Simulation summary

- cubic CsRbMg2Cl6 (Fm-3m): r2SCAN+D3(BJ)-ATM formation enthalpy -2.3 eV/atom